| Compound | Space group | Case | Theory | Remark | Result |
|---|---|---|---|---|---|
| Sc3Cd2In | No. 123 | +2.4% biaxial strain in the (100) plane | DFT-r2SCAN | - | density of states within about 0.2 eV of the Fermi level 0.854 states/eV per atom; energy relative to the unstrained cell 4.885 meV/atom; mean in-plane stress, positive in tension 1.587 GPa |
| TlPbIBr2 | Cmc21 | - | optPBE-vdW | doubtful | hole mass (harmonic mean over directions) 0.833 m_e |
| CSe2 (carbon diselenide) | No. 136 | at 3 GPa | SOGGA | doubtful | hole mass (harmonic mean over directions) 0.553 m_e |
| Na2HgBr4 | Cmmm | - | DFT-r2SCAN | - | volume 29.5 Å³ per atom |
| Sc6In2BN | No. 123 | - | DFT-r2SCAN | - | shear modulus (Hill average) 79.96 GPa; Young's modulus (Hill average) 187.8 GPa; elastic constant C11 202.1 GPa; elastic constant C12 42.57 GPa; elastic constant C13 40.76 GPa; elastic constant C33 211.6 GPa |
| Pb4CdS3Se2 | No. 160 | +1.5% biaxial strain in the (11-20) plane | DFT-HSE06 | - | lattice constant c 52.26 Å; density 7.453 g/cm³; mean distance to the nearest neighbour 2.879 Å; shortest distance from Cd to its first shell of neighbours 2.775 Å; longest distance from Cd to its first shell of neighbours 3.272 Å; strain normal to the (11-20) plane -1.563 % |
| VCo7 | No. 187 | - | PBEsol+SOC | doubtful | net moment 0.92 μB per atom |
| BaCd2Al | Cmcm | - | BEEF-vdW | - | volume 28.8 Å³ per atom |
| BaLaFeHfO6 | I-4 | - | MACE-MPA-0 (machine-learned potential) | not the ground state; without LO-TO splitting | top optical phonon 691 cm⁻¹ |
| CeBr3 | P63/m | - | DFT-PBEsol | - | net moment 0.25 μB per atom |
| NiPt4Al5 | No. 156 | - | PBEsol+DMFT | - | largest lasting moment of a d shell in the paramagnet 0.040 μB; largest instantaneous moment of a d shell 0.940 μB; mass enhancement of the quasiparticles 1.025 |
| GeBiSe3 | No. 148 | on the lattice of SiBiSe3 | B1WC | - | calculated band gap 1.12 eV |